Simulation summary

Within r²SCAN+rVV10, lithium selenoindate (Pna21) is found to have an energy change ΔE on giving off solid Se of 1.32 eV atom⁻¹ and a mass of selenium liberated in step 1 relative to initial sample mass of 42.4 %.

Within r²SCAN+rVV10, KYSe2 (R-3m) is found to have an energy change ΔE on giving off solid Se of 4.12 eV atom⁻¹ and a mass of selenium liberated in step 1 relative to initial sample mass of 55.2 %.

chalcopyrite silver aluminium diselenide was studied in r²SCAN+rVV10, where its energy change ΔE on giving off solid Se equals 0.74 eV atom⁻¹ and its mass of selenium liberated in step 1 relative to initial sample mass equals 13.5 %.

NaLuSe2 (R-3m) was studied in r2SCAN meta-GGA, where its energy change ΔE on giving off solid Se equals 3.87 eV atom⁻¹ and its mass of selenium liberated in step 1 relative to initial sample mass equals 44.4 %.

Within r²SCAN+D4, AgScTh2Se6 (P21/c) (remark: the crystal is unstable) is found to have an energy change ΔE on giving off solid Se of 0.10 eV atom⁻¹.

Within r²SCAN+D4, AgScSe2 (R-3m) (remark: the crystal is unstable) is found to have an energy change ΔE on giving off solid Se of 0.12 eV atom⁻¹.

NaInSe2 (R-3m) was studied in r²SCAN+rVV10, where its energy change ΔE on giving off solid Se equals 1.29 eV atom⁻¹ and its mass of selenium liberated in step 1 relative to initial sample mass equals 13.4 %.

CsSbSe2 (P21/c) was studied in r²SCAN+rVV10, where its energy change ΔE on giving off solid Se equals 0.68 eV atom⁻¹ and its mass of selenium liberated in step 1 relative to initial sample mass equals 19.1 %.

KSb2Se4 (P-1) was studied in r²SCAN+rVV10, where its energy change ΔE on giving off solid Se equals 0.05 eV atom⁻¹ and its mass of selenium liberated in step 1 relative to initial sample mass equals 6.6 %.

Within r2SCAN meta-GGA, LiSr4AsSe3 (P3m1) (remark: the crystal is unstable) is found to have an energy change ΔE on giving off solid Se of 4.67 eV atom⁻¹.

Within r²SCAN+D4, AgGaP2Se6 (P-31c) is found to have an energy change ΔE on giving off solid Se of 0.16 eV atom⁻¹.